Computed values

half-monolayer (2×1) phase of O in triply coordinated sites on Mo(110), surface Mo atom (bonded to O, H and 10 Mo, and to N of the adsorbate; 1.1 Å below the adsorbate-free surface's top heavy atom) beside the adsorbed product of the step N2H4 → NHNH2* + H* (N2H4 dissociates at a bond to H), adsorbed at an areal density of 0.89/nm²; r2SCAN+rVV10 (remark: the product may have lower forms); d_Mo-O 2.09 Å; d_Mo-H 2.15 Å; Mo-Mo bond length (min) 2.63 Å; d_max(Mo–Mo) 3.21 Å; Mo–N(ads) bond length 2.12 Å